Q: What does r2SCAN+rVV10 shifted to the HSE06 gap give for NaGaTe2 (I4/mcm)?
A: The long-wavelength index of refraction is 2.89, the high-frequency dielectric constant ε∞ is 8.36, the index of refraction n for 589 nm light is 3.45, the optical anisotropy Δn in the long-wavelength limit is 0.336, the optical anisotropy Δn (589 nm) is 0.360 and the direct absorption edge (α = 1 μm⁻¹) is 2.17 eV.

Task: estimate the r²SCAN result for Fe2TiSc (P4/mmm).
Answer: magnitude of the Ti quadrupole coupling constant 17.6 MHz, highest Ti NQR frequency 3.77 MHz, zz component of the Fe electric-field-gradient tensor in its principal axis system 2.12 ×10²¹ V/m² and quadrupole asymmetry parameter for iron 0.00